Simulation summary

According to r2SCAN, a neutral Pt vacancy (VPt) (site 5 of 5) in tetragonal Pt12GaSn3 in P4/mmm, tetragonal (32-atom supercell) has a D(E) averaged from about 0.4 eV below to about 0.4 eV above EF of 0.376 states/eV per atom.
At the LAK level, Ge at the Si position (GeSi) in tetragonal Pd2Si in P4/nmm, tetragonal (substitution level 1/8) shows a D(E) averaged from about 0.4 eV below to about 0.4 eV above EF of 0.165 states/eV per atom.
At the LDA level, cubic K2ScRuO6 in Fm-3m, cubic shows a D(E) averaged from about 0.4 eV below to about 0.4 eV above EF of 0.360 states/eV per atom.
According to PBEsol, Rh at the Co position (RhCo) (next to 2 Co, 4 Fe and 6 Pd) in tetragonal Fe2Co3Pd3 in P-4m2, tetragonal (substitution level 1/12) has a D(E) averaged from about 0.4 eV below to about 0.4 eV above EF of 0.865 states/eV per atom, a spin polarization near EF of -49.69 %, a total magnetic moment per cell of 46.65 Bohr magnetons and a largest local spin magnetic moment μ_spin of 3.078 Bohr magnetons.
At the r2SCAN+rVV10 level, Au at the Cu position (AuCu) in tetragonal Pd3CuGa2 in P4/mmm, tetragonal (substitution level 1/4) shows a D(E) averaged from about 0.4 eV below to about 0.4 eV above EF of 0.342 states/eV per atom.
According to LDA, tetragonal Y2NiAl8 in P4/mmm, tetragonal has a D(E) averaged from about 0.4 eV below to about 0.4 eV above EF of 0.318 states/eV per atom.
At the r2SCAN+rVV10 level, Ru at the Re position (RuRe) in rhombohedral KReBr6 in R-3, rhombohedral (substitution level 1/4) (remark: doubtful) shows a D(E) averaged from about 0.4 eV below to about 0.4 eV above EF of 0.465 states/eV per atom, a total magnetic moment per cell of 9.069 Bohr magnetons and a largest local spin magnetic moment μ_spin of 2.040 Bohr magnetons.
According to r2SCAN, tetragonal PtCo2CuAl4 in I4/mmm, tetragonal has a D(E) averaged from about 0.4 eV below to about 0.4 eV above EF of 0.282 states/eV per atom, a spin polarization near EF of -11.64 % and a largest local spin magnetic moment μ_spin of 1.200 Bohr magnetons.